- aqueous-phase [Fe(C6H6O7)(H2O)3], octahedral, quintet, ligand bound by 1 alcohol OH and 2 carboxyl O, protonated at carboxyl O and coordinated alcohol O; ligand, in any protonation state: citrate: B3LYP-D4/C-PCM with 12 explicit outer waters mean bond length from Fe to the ligand's carboxyl O 2.122 Å, mean bond length from Fe to the ligand's alcohol OH 2.272 Å, mean bond length from Fe to water 2.149 Å, number of hydrogen bonds donated to the outer waters 7, number of hydrogen bonds accepted from the outer waters 7